Computed values

When In on Hf's site next to Lu on Hf's site in monoclinic HfO2 (P21/c) (charge -1, spin 1/2, about C1 symmetry, nucleus: O with 2 Hf at 2.00 to 2.09 Å and 1 Lu at 2.15 Å, 2.83 Å from the atom with the most spin) is calculated with HSE (remark: this charge is never the stable one), the smallest-magnitude principal value of the ¹⁷O hyperfine tensor is -0.48 MHz, the ¹⁷O A-tensor eigenvalue of intermediate magnitude is -0.60 MHz, the largest-magnitude principal value of the ¹⁷O hyperfine tensor is -12.6 MHz and the core-polarisation term of the isotropic ¹⁷O HFCC is 3.20 MHz.